Calculated properties

GdAg₈Hg₁₅ZnB₇Se₃₂ in P4̄, no. 81 | DFT-HSE06 | calculated band gap 0.99 eV
Sr₂MgHfO₅ in Ima2, no. 46 | HSEsol | calculated band gap 5.20 eV
Na₂Si₂O₅ (sodium disilicate) in Pbcm, no. 57 | DFT-r2SCAN | density 2.38 g/cm³ | energy above competing phases 14 meV/atom | cohesive energy 5.57 eV/atom; vs experiment: Na2Si2O5 (natrosilite (β), P21/c): density = 2.48 g/cm³ (measured specific gravity)
NaTaN2 in Fd-3m | DFT-r2SCAN | net moment 0.00 μB/atom